Q: What does r²SCAN+rVV10 on rescaled PBEsol geometries give for (0001) cleavage through a layer of substitutional Zr on Co sites in Co (P6₃/mmc, no. 194) (1 Zr per 4 primitive in-plane unit cells (planar density 4.78 × 10¹⁴ cm⁻²), electrically neutral cell, fracture plane between layers initially 1.98 Å apart) (remark: the same calculation in PBEsol missed its lab check)?
A: The change in relaxed work of separation per Zr atom (bulk-to-surface segregation energy, negative if embrittling) is -1.22 eV and the relative change in relaxed work of separation with respect to the pure crystal is -18.2 %.

Task: estimate the PBEsol on rescaled r²SCAN geometries result for (111) cleavage through a layer of substitutional Zr on Al sites in Al (Fm3̄m, no. 225) (1 Zr per 4 primitive in-plane unit cells (planar density 3.63 × 10¹⁴ cm⁻²), electrically neutral cell, fracture plane between layers initially 2.30 Å apart) (remark: the same calculation in r2SCAN missed its lab check).
Answer: change in relaxed work of separation per Zr atom (bulk-to-surface segregation energy, negative if embrittling) 0.34 eV and relative change in relaxed work of separation with respect to the pure crystal 10.1 %